With r2SCAN+rVV10, we obtain for claudetite I (diarsenic trioxide) an As-projected mean phonon frequency of 233 cm-1 and an O-projected mean phonon frequency of 437 cm-1.
With r2SCAN+rVV10, we obtain for C2H4O2N2 in P2_1/c a C-projected mean phonon frequency of 914 cm-1, a H-projected mean phonon frequency of 1674 cm-1, an O-projected mean phonon frequency of 458 cm-1 and a N-projected mean phonon frequency of 752 cm-1.
With r2SCAN+rVV10, we obtain for RbLaSe4 in P4/nbm a Rb-projected mean phonon frequency of 74 cm-1, a La-projected mean phonon frequency of 114 cm-1 and a Se-projected mean phonon frequency of 129 cm-1.
With r2SCAN, we obtain for Ti2Ni2Sn in P4_2/mnm a Ti-projected mean phonon frequency of 203 cm-1, a Ni-projected mean phonon frequency of 187 cm-1 and a Sn-projected mean phonon frequency of 137 cm-1.